Computed values

We ran r2SCAN+rVV10 on the (100) facet of Sb2SeS2 [Pnma] (top layer S, then SbS) and found that its mean tensile surface stress (τ_11 + τ_22)/2 is 0.2 N/m. When lanthanum substituting for barium in BaSc2Si3O10 [P21/m] is calculated with HSE06, the (0/+) charge transition level above the VBM is 5.73 eV, the (0/+) charge transition level below the CBM is 1.11 eV, the (-/0) charge transition level above the VBM is 6.07 eV and the (-/0) charge transition level below the CBM is 0.77 eV.